Computed values

| Compound | Symmetry | System | Functional | Remark | Result |
|---|---|---|---|---|---|
| Li$_{2}$Ga$_{2}$GeS$_{6}$ | Fdd2, orthorhombic | valence-band holes | r²SCAN with spin–orbit coupling | - | Seebeck coefficient at 300 K and a carrier concentration of 1e+18 cm⁻³ 541 μV/K; Seebeck coefficient at 300 K and a carrier concentration of 1e+19 cm⁻³ 346 μV/K; Seebeck coefficient at 300 K and a carrier concentration of 1e+20 cm⁻³ 173 μV/K; Seebeck coefficient at 300 K and a carrier concentration of 1e+21 cm⁻³ 80 μV/K |
| BiAs$_{3}$Se$_{6}$ | P2$_{1}$/m, monoclinic | - | r²SCAN and r²SCAN+rVV10 | - | static relative permittivity 76.0 |
| MgCdTe$_{2}$ (magnesium cadmium telluride) | I-42d, tetragonal | - | r²SCAN and r²SCAN+rVV10 | - | optical permittivity ε$_{opt}$ 6.01; ionic permittivity 2.61; refr. index 2.45; birefringence Δn 0.003; below-gap reflectance 0.177; electronic polarizability 20.3 Å³ per formula unit |
| chalcopyrite CdSnAs$_{2}$ | I-42d, tetragonal | - | r²SCAN with spin–orbit coupling | The undoped crystal's own electrons and holes change the coefficient by 10 μV/K or more up to 10¹⁹ per cm³ at 300 K, up to 10¹⁹ at 600 K and up to 10²⁰ at 900 K, and the second set's often at heavier doping and lower temperature too. Those values, of which some even have their sign reversed, hang on the gap, and on giving electrons and holes the same relaxation time. r2SCAN usually makes a gap too narrow. HSE06 gives these bands a gap of 0.25 eV | n$_{i}$(300 K) 3.5e+17 cm^-3; n$_{i}$(600 K) 1.7e+18 cm^-3; n$_{i}$(900 K) 4.6e+18 cm^-3 |
| SrZnAsF | P4/nmm, tetragonal | - | HSE | - | optical permittivity ε$_{opt}$ 6.64; refr. index 2.58; birefringence Δn 0.653; below-gap reflectance 0.194; electronic polarizability 11.9 Å³ per formula unit |
| CdZrF6 | Fm-3m | holes | HSE06 with spin–orbit coupling | - | Seebeck coefficient at 900 K and a carrier concentration of 1e+18 cm⁻³ 832 μV/K; Seebeck coefficient at 900 K and a carrier concentration of 1e+19 cm⁻³ 633 μV/K; Seebeck coefficient at 900 K and a carrier concentration of 1e+20 cm⁻³ 434 μV/K; Seebeck coefficient at 900 K and a carrier concentration of 1e+21 cm⁻³ 235 μV/K |
| LiZn(CO$_{3}$)(OH) | Pmn2$_{1}$, orthorhombic | - | r²SCAN | - | largest thickness-shear coupling k² 5.0 %; maximum effective transverse piezoelectric coefficient e$_{31}$,f 0.67 C/m2; energy-harvesting figure of merit FOM_max 10.8 GPa |
| Cs$_{4}$K$_{2}$CuSi$_{2}$O$_{8}$ | P4$_{2}$/mnm, tetragonal | at 300 K | r²SCAN | - | κ$_{L}$ along a 0.93 W/(m K); lattice thermal conductivity along the b axis 0.93 W/(m K); c-axis lattice thermal conductivity 1.0 W/(m K) |
| Ba$_{2}$Ni$_{3}$O$_{8}$ (barium nickel oxide) | C2/m, monoclinic | at 600 K | r²SCAN+U | - | κ$_{L}$ along a 3.3 W/(m K); lattice thermal conductivity along the b axis 4.4 W/(m K); c-axis lattice thermal conductivity 5.6 W/(m K) |
| Ag$_{2}$HgSiTe$_{4}$ | I-42m, tetragonal | valence-band holes | HSE06 with spin–orbit coupling | - | Seebeck coefficient at 300 K and a carrier concentration of 1e+18 cm⁻³ 400 μV/K; Seebeck coefficient at 300 K and a carrier concentration of 1e+19 cm⁻³ 228 μV/K; Seebeck coefficient at 300 K and a carrier concentration of 1e+20 cm⁻³ 97 μV/K; Seebeck coefficient at 300 K and a carrier concentration of 1e+21 cm⁻³ 43 μV/K |
| MgCo2F6 | R3 | - | r²SCAN+U and PBEsol+U | - | largest thickness-shear coupling k² 0.5 %; maximum effective transverse piezoelectric coefficient e$_{31}$,f 0.16 C/m2; energy-harvesting figure of merit FOM_max 0.56 GPa |
| Ge$_{2}$P$_{2}$S$_{6}$ | P2$_{1}$/c, monoclinic | at 600 K | r²SCAN | - | phonon frequency below which 50% of the heat is carried 33 1/cm; phonon frequency below which 90% of the heat is carried 101 1/cm |
| Y(CN$_{2}$)F | Cmcm, orthorhombic | at 300 K | r²SCAN | - | phononic part of the thermal conductivity 7.0 W/(m K); κ$_{lat}$ without phonon-isotope scattering 7.0 W/(m K); lattice thermal conductivity at a grain size of 100 nm 5.3 W/(m K); thermal diffusivity α (lattice only) 2.8 mm²/s; isochoric heat capacity per unit volume 2.47 MJ/(m³ K); heat-capacity-weighted phonon–phonon linewidth in per cent of frequency 1.8 |
| AgTeSe3 | C2/m | - | r²SCAN with spin–orbit coupling | The undoped crystal's own electrons and holes change the coefficient by 10 μV/K or more up to 10²⁰ per cm³ at 300 K, up to 10²⁰ at 600 K and up to 10²¹ at 900 K, and the second set's often at heavier doping and lower temperature too. Those values, of which some even have their sign reversed, hang on the overlap, and on giving electrons and holes the same relaxation time. r2SCAN can close a real gap. HSE06 gives these bands a gap of 0.16 eV | undoped electrical conductivity over relaxation time at 300 K 7.3 ×10¹⁸ per Ω m s; undoped electrical conductivity over relaxation time at 600 K 12 ×10¹⁸ per Ω m s; undoped electrical conductivity over relaxation time at 900 K 17 ×10¹⁸ per Ω m s |
| Zr$_{2}$Ru$_{3}$Sb$_{2}$ (zirconium ruthenium antimonide) | R3m, rhombohedral | - | r²SCAN | - | centroid of the Zr-projected phonon DOS 185 1/cm; centroid of the Ru-projected phonon DOS 175 1/cm; centroid of the Sb-projected phonon DOS 153 1/cm |
| wurtz-stannite Li$_{2}$CdSnS$_{4}$ | - | - | r²SCAN | - | one-dimensional rms displacement of Li atoms at 0 K 0.093 angstrom; one-dimensional rms displacement of Cd atoms at 0 K 0.047 angstrom; one-dimensional rms displacement of Sn atoms at 0 K 0.040 angstrom; one-dimensional rms displacement of S atoms at 0 K 0.056 angstrom |